Computed values

(11-20) ordered In0.5Al0.5As surface (space group P3m1), film thickness 8.3 Å
functional: DFT-LDA
remark: doubtful: it includes the strain energy of another functional's geometry
surface energy σ: 0.7 J/m2